Computed values

| Compound | Symmetry | Theory | Bulk modulus [GPa] |
|---|---|---|---|
| orthorhombic Sc15IrMo8O48 | Fmm2, no. 42 | r²SCAN | 198 |